{"formula": "Co2 Si7 Tm3", "sg": "No. 65", "xc": "r2SCAN", "remark": "4f moments left out", "net spin moment [Bohr magnetons per atom]": 0.00}